SnGe₂SiO₈ (P2), neutral point defect V_Ge (site 2 of 2), periodic cell with 24 atoms by DFT-LDA -> net spin magnetization integrated over the cell 4 μ_B, maximum local spin moment 0.513 μ_B
Mg₂ZnO₃ (P-3m1), point defect Ag_Zn, on 1 of 4 sublattice sites by PBE+D3 -> net spin magnetization integrated over the cell 1 μ_B, maximum local spin moment 0.424 μ_B
rutile-type SiO₂, point defect P_O, on 1 of 16 sublattice sites by TPSS -> net spin magnetization integrated over the cell 1 μ_B, maximum local spin moment 0.350 μ_B
diopside (CaMgSi2O6) (C2/c), Bi substituting for Mg, 1 in 4 by DFT (PBEsol) -> net spin magnetization integrated over the cell 1 μ_B, maximum local spin moment 0.302 μ_B
GaP (P3m1), Hg substituting for Ga, 1 in 18 by r2SCAN meta-GGA (remark: doubtful) -> net spin magnetization integrated over the cell 0.000 μ_B, maximum local spin moment 0.000 μ_B
SnC (P6₃mc), neutral point defect V_Sn (site 1 of 2), periodic cell with 32 atoms by DFT-LDA (remark: doubtful) -> net spin magnetization integrated over the cell 0.437 μ_B, maximum local spin moment 0.214 μ_B
cotunnite (PbCl₂), point defect In_Pb, on 1 of 8 sublattice sites by mBJ -> net spin magnetization integrated over the cell 1 μ_B, maximum local spin moment 0.545 μ_B
Ge2SSe, Sb substituting for S (site 1 of 2) in a sheet, 25% Sb by HSEsol (remark: doubtful) -> net spin magnetization integrated over the cell 0.500 μ_B, maximum local spin moment 0.071 μ_B
ordered ZnS₀.₅Se₀.₅ (P3m1), point defect As_Se, +3% equibiaxial strain parallel to (0001), As doping level 16.7% by B3LYP (remark: doubtful) -> net spin magnetization integrated over the cell 0.000 μ_B, maximum local spin moment 0.000 μ_B
SnGe₂N₄ (Cc), point defect Al_Ge (site 2 of 2), on 1 of 8 sublattice sites by r2SCAN meta-GGA -> net spin magnetization integrated over the cell 0.998 μ_B, maximum local spin moment 0.113 μ_B
CsLaAsCl (R3m), point defect Se_Cl, on 1 of 7 sublattice sites by DFT (PBE) (remark: doubtful: the moment doesn't fit the electron count, so bands are partly filled on this k-mesh) -> net spin magnetization integrated over the cell 0.793 μ_B, maximum local spin moment 0.044 μ_B
CdMgBr₂I₂ (Pmm2), point defect Te_Br (next to 2 Cd), 25% Te-doped by PBE+D3(BJ) -> net spin magnetization integrated over the cell 1 μ_B, maximum local spin moment 0.429 μ_B